Computed values

PdRuSc6 (I4/mmm) by r²SCAN → on-site magnetic moment m_Pd 0.08 Bohr magnetons